Simulation summary

| formula | space group | case | method | n at 2000 nm (for ħω < direct Eg) | refractive-index anisotropy Δn at 2000 nm (when below the direct energy gap) |
|---|---|---|---|---|---|
| Ba2BiCl | R-3m | gap: own, wavelength: 2000, thickness: 500 | r2SCAN+rVV10 with independent particles and r2SCAN+rVV10's gap, at 2000 nm | 2.86 | 0.011 |